Simulation summary

an antiparallel bilayer of CdI2-type ZnCl2 on GaS in AbbA CbA stacking (stacking written from the bottom layer up, anion sites capitalized, lattice mismatch fully accommodated by strain) was studied in DFT (LDA) (remark: not checked against measurements), where its VBM relative to the vacuum level above equals -6.313 eV and its conduction band minimum relative to the top vacuum level equals -3.895 eV. an antiparallel bilayer of MgBr2 on GaSe in AbbA BaC stacking (sites lettered from the bottom, anions in capitals, strained to a common lattice) was studied in rev-vdW-DF2 (remark: not checked against measurements), where its VBM relative to the vacuum level above equals -5.851 eV and its conduction band minimum relative to the top vacuum level equals -4.086 eV. Within optB86b-vdW, PtSSe stacked AbC BaC on a SnS2 layer, its Se side down and S side up (Se-Pt-S) (stacking written from the bottom layer up, anion sites capitalized, lattice mismatch fully accommodated by strain) (remark: not checked against measurements) is found to have a VBM relative to the vacuum level above of -6.510 eV and a conduction band minimum relative to the top vacuum level of -6.246 eV. Within rev-vdW-DF2 with spin-orbit coupling, an antiparallel bilayer of CdCl2 on ZrSe2 in AbC AcB stacking (sites lettered from the bottom, anions in capitals, strained to a common lattice) (remark: not checked against measurements) is found to have a VBM at Γ relative to the vacuum level above of -5.578 eV, a fraction of the VBM state localized on layer 1 from the bottom of 100 %, a fraction of the VBM state localized on layer 2 from the bottom of 0.00 %, a CB edge position (M point) vs. top vacuum level of -5.253 eV, a layer 1 character of the conduction-band minimum (bottom layer = 1) of 100 % and a layer 2 character of the conduction-band minimum (bottom layer = 1) of 0.00 %. the AbC AbC-stacked PtSSe/PtSe2 heterobilayer with PtSSe on top, ordered S-Pt-Se from the bottom (stacking written from the bottom layer up, anion sites capitalized, lattice mismatch fully accommodated by strain) was studied in optB86b-vdW (remark: not checked against measurements), where its VBM relative to the vacuum level above equals -4.783 eV and its conduction band minimum relative to the top vacuum level equals -4.461 eV.